Computed values

According to rev-vdW-DF2, an ordered monolayer of C6H6O (R-OH → RO* + ½ H2, R = phenyl) on bare (100)-oriented copper surface (molecules packed at 3.94 per nm², 2 to a cell) has a mean number of bonds to the surface of 3 per molecule, a mean bond length from the molecule's O to the surface's Cu of 2.02 Å and a mean bond length from the molecule's C to the surface's Cu of 2.44 Å. According to rev-vdW-DF2, an ordered monolayer of the thiol C6H6S (R-SH → RS* + H*, R = phenyl, H* on a surface anion) on bare (110) surface of RuO2 (molecules packed at 3.4 per nm², 2 to a cell) (remark: r2SCAN+rVV10's magnetism here may be an artefact; without spin, though the layer may be magnetic) has a mean number of bonds to the surface of 1 per molecule and a mean bond length from the molecule's S to the surface's Ru of 2.33 Å. According to rev-vdW-DF2, an ordered monolayer of C6H6O (R-OH → RO* + ½ H2, R = phenyl) on bare Ta(110) (4.35 molecules per nm², 2 per cell) (remark: a ring has leant over, and binds through its carbons) has a mean number of bonds to the surface of 8.5 per molecule, a mean bond length from the molecule's O to the surface's Ta of 2.23 Å and a mean bond length from the molecule's C to the surface's Ta of 2.44 Å.